Task: estimate the DFT-r2SCAN result for a zinc–silicon defect pair (Zn_Al–Si_Al) in 2H-aluminum nitride (charge 0, C1 symmetry, atom: the defect's Si, with 4 N as neighbours).
Answer: largest principal self-force constant with all other atoms frozen 35.4 eV/Å², on-site IFC (intermediate axis, other atoms fixed) 30.1 eV/Å² and minimum principal value of the onsite force-constant tensor Φ_ii (all other atoms clamped) 28.9 eV/Å²